Formula; System; Theory; Remark; Result
HF on the fully Si–OH terminated Si(111) surface; not dissociated, surface concentration 0.87E14 cm-2; CCSD(T)-corrected RPA+rSE//r²SCAN+rVV10; "not checked against measurements; an idealized termination"; E_ad (negative values indicate attraction to the surface) -0.67 eV
OH-terminated amorphous Al2O3 (7.2 OH nm⁻²); "reaction [C3H4F3S]* + MoO2Cl2 → Cl* + [C3H4F3S]MoO2Cl at a full inhibitor layer of CF3C2H4SH (bound by CF3C2H4SH + OH* → C3H4SF3* + H2O; 2.7 per nm²), less one molecule per cell,, 1.11 nm² of surface per supercell"; r²SCAN+rVV10; "an unconfirmed saddle; one patch of a glass that a learned potential made; other bonds change too; the slab has a lower form"; "q_B(reacting Al, TS) from Bader charge analysis 2.58 e; q_B(reacting S, TS) from Bader charge analysis -0.35 e; q_B(reacting Mo, TS) from Bader charge analysis 2.39 e; q_B(reacting Cl, TS) from Bader charge analysis -0.70 e"
reaction RuCp2* → Ru(Cp)* + (Cp)* on Ru(0001) precovered with 7.5 H per nm²; slab area 1.59 × 10⁻¹⁴ cm² per cell; harmonic transition-state theory on rev-vdW-DF2; "this method missed its lab check on clean surfaces' barriers; DFT didn't follow the whole path; may be too fast, as any rise to the separated fragments isn't counted"; "log10 of the forward rate coefficient in s⁻¹ at 200 °C -1.5; log10 of the forward rate coefficient in s⁻¹ at 300 °C 1.0; log10 of the forward rate coefficient in s⁻¹ at 400 °C 2.7; log₁₀ of the reaction probability per gas-surface collision at 300 °C, without blocking by the layer -6.1"
insertion reaction InCl3 + SiF2 → In(SiClF2)Cl2 in the gas phase; -; ωB97X-D3(BJ); -; "ΔS of reaction at 1 bar and 298 K -146.7 J/(mol K); reaction zero-point energy change ΔE_ZPE 7.6 kJ mol⁻¹"
gaseous ZrClBr2⁺; singlet, cation of: dibromochlorozirconium; ωB97X-D3(BJ); -; "harmonic vibrational wavenumber (mode 1 of 6, in increasing order) 69 1/cm; harmonic vibrational wavenumber (mode 2 of 6, in increasing order) 84 1/cm; harmonic vibrational wavenumber (mode 3 of 6, in increasing order) 97 1/cm; harmonic vibrational wavenumber (mode 4 of 6, in increasing order) 328 1/cm; harmonic vibrational wavenumber (mode 5 of 6, in increasing order) 375 1/cm; harmonic vibrational wavenumber (mode 6 of 6, in increasing order) 481 1/cm"
anatase titanium dioxide; Va_{Ti}, lowest formation energy configuration for each q; HSE; "a doubtful state; the supercell may bias an open shell's anisotropy; not checked against measurements"; "lowest principal elastic dipole moment at charge 0 (positive sign: defect expands the lattice) 8.0 eV; median of the three elastic dipole tensor eigenvalues for the defect with charge 0 (positive when the crystal tends to expand) 10.4 eV; largest principal value of the elastic dipole tensor in charge state 0 (positive for lattice expansion) 11.9 eV"
4H-SiC (P63mc) with P on 1.56% of the Si sites (7.6×10²⁰ cm⁻³); periodic array of neutral dopants, site beside 4 C (quasi-cubic), at the undoped r2SCAN lattice, site symmetry 3m, no spin-orbit coupling; HSE06 on r²SCAN geometries; "not checked against measurements; another form is close in energy, and other methods may prefer it"; penetration of the Fermi level into the conduction band of the impurity-free host with as many electrons in a uniform positive background 0.291 eV
two-atom system of uncharged Mo and Os in free space; best candidate found for the electronic ground state; scalar-relativistic r²SCAN; -; "relative energy E_rel of the second-lowest vs. the lowest electronic configuration found at 0.35 Å 0.63 eV; relative energy E_rel of the second-lowest vs. the lowest electronic configuration found at 0.4 Å 0.24 eV; relative energy E_rel of the second-lowest vs. the lowest electronic configuration found at 0.45 Å 0.37 eV; relative energy E_rel of the second-lowest vs. the lowest electronic configuration found at 0.5 Å 0.32 eV; relative energy E_rel of the second-lowest vs. the lowest electronic configuration found at 0.6 Å 0.09 eV; relative energy E_rel of the second-lowest vs. the lowest electronic configuration found at 0.7 Å 0.56 eV"